r2SCAN on HSE06 geometries gives the Cl–La complex (Cl_O–La_Zr) in monoclinic zirconium dioxide [P21/c] (charge -1, spin 1/2, on the O site with 3 Zr at a mean 2.09 Å, about C1 symmetry, nucleus: Zr with 7 O at 2.06 to 2.30 Å, 3.09 Å from the atom with the most spin) (remark: hardly checked against measurements for such a metal; much of the isotropic part may be the PAW potential's error; the isotropic part is numerically unsure by about 3 MHz; the orbital term is left out, and may be large; the isotropic part lacks core polarization; in a test radical the isotropic part was over 25% off the all-electron value) a ⁹¹Zr isotropic hyperfine coupling constant of 28.9 MHz.
r2SCAN on HSE06 geometries gives the F–F complex (F_O–F_O) in ordered Hf0.5Zr0.5O2 [Pc] (polar orthorhombic phase, Hf and Zr in alternate (001) planes, charge -1, spin 1/2, on the O site with 1 Hf and 2 Zr at a mean 2.11 Å and the O site with 1 Hf and 2 Zr at a mean 2.11 Å, about C1 symmetry, nucleus: Zr with 5 O at 2.17 to 2.80 Å and 2 F at 2.20 to 2.32 Å, with the most spin) (remark: hardly checked against measurements for such a metal; this charge is never the stable one; much of the isotropic part may be the PAW potential's error; the isotropic part is numerically unsure by about 3 MHz; the orbital term is left out, and may be large; the isotropic part lacks core polarization; in a test radical the isotropic part was over 25% off the all-electron value) a ⁹¹Zr isotropic hyperfine coupling constant of -3.32 MHz.